Simulation summary

With HISS+SOC, we obtain for Zn6CdS7 (R3m, #160) a calculated minimum vertical band gap of 3.316 eV.
Calculations on ordered MgS0.2Se0.8 (Immm, #71) (at a pressure of 2 GPa) with DD-RSH-CAM yield a calculated minimum vertical band gap of 3.123 eV.